crystal & system & functional & remark & energy relative to the polar form [meV per 5-atom cell] \\
\hline
an α-In2Se3-type monolayer of AlGaSeTe2 (Te-Al-Se-Ga-Te from the bottom) & the polar form is the one with its fourfold metal below, in a form that is polar, but stacked as AbBaC, on its own relaxed lattice & r²SCAN+rVV10 & not checked against measurements; the gap closes away from the polar form, so it's sensitive to the k-mesh; the polar form is unstable & 9.48 \\
an α-In2Se3-type monolayer of Ga2S2Se (S-Ga-S-Ga-Se from the bottom) & the polar form is the one with its fourfold metal below, in a form that is polar, but stacked as AbBaC, on the polar form's lattice & DFT (LDA) & not checked against measurements & 11.29 \\